Simulation summary

According to r2SCAN ΔSCF on r2SCAN+rVV10 geometries, a surface O atom (bonded to H and Si; donating an H bond to O; 0.8 Å below the adsorbate-free surface's top heavy atom) beside reacted MeSO3H (split into CH3O3S (on Si) and H (on O)) on dried amorphous SiO2 substrate with exposed, strained silicon sites and 1.4 × 10¹⁴ free OH groups per cm² (adsorbed at an areal density of 0.69/nm²) (remark: its lab check passed, but had no case like this; one small patch, and a learned potential made the glass; the surface is metastable, as it has a lower form; other products may be lower) has an O 1s binding energy (referenced to the vacuum level of the adsorbate-free surface, calibrated to one measured line) of 538.13 eV, an O 1s binding energy shift relative to the substrate peak of -0.04 eV, an initial-state component of the O 1s binding energy shift with respect to the substrate line of -0.49 eV and a final-state contribution to the O 1s core-level shift relative to the substrate peak of 0.45 eV.